Simulation summary

At the TASK level, interstitial C near the interface of nitrided SiO2 on 4H-SiC(11-20) (0.9 Å into the 4H-SiC from interface 2, bonded to 1 C + 2 Si at charge +2, bonded to 4 Si at charge -2) (remark: one site in one model; a metastable level in HSE06; the defect moves or rebonds away from this site; not converged with the cell's size; the same calculation in HSE06 missed its lab check) shows a (0/-1) charge transition level above the VBM of 4H-SiC of 2.20 eV and a (-1/-2) charge transition level above the VBM of 4H-SiC of 1.59 eV.